Calculated properties

We ran r2SCAN+U on BaU4O10 [I4/mmm] and found that its unscreened Drude plasma energy is 0.96 eV, its lowest plasmon energy ħω_pl is 14.77 eV, its solar-weighted absorptance of an optically thick sample is 84 %, its visible light transmittance of a 10 nm film is 87 % and its average imaginary part of the interband relative permittivity (800–2500 nm) is 2.0. We ran r²SCAN on Pd5BiTe [P4/mmm] and found that its unscreened Drude plasma energy is 4.86 eV, its minimum Drude plasma frequency over polarization directions is 4.26 eV, its plasmonic quality factor −ε1/ε2 at 633 nm is 0.40, its solar-weighted absorptance of an optically thick sample is 40 %, its visible light transmittance of a 10 nm film is 35 % and its spectral width of the hyperbolic regime is 0.00 eV. We ran r²SCAN on IrCoY2 [No. 225] and found that its unscreened Drude plasma energy is 3.55 eV, its lowest plasmon energy ħω_pl is 11.05 eV, its solar-weighted absorptance of an optically thick sample is 47 %, its visible light transmittance of a 10 nm film is 26 % and its average imaginary part of the interband relative permittivity (800–2500 nm) is 26. When CoMgLa2Te [No. 123] is calculated with r2SCAN+rVV10, the unscreened Drude plasma energy is 3.59 eV, the minimum Drude plasma frequency over polarization directions is 3.47 eV, the lowest plasmon energy ħω_pl is 12.31 eV, the solar-weighted absorptance of an optically thick sample is 53 %, the visible light transmittance of a 10 nm film is 40 % and the spectral width of the hyperbolic regime is 0.00 eV.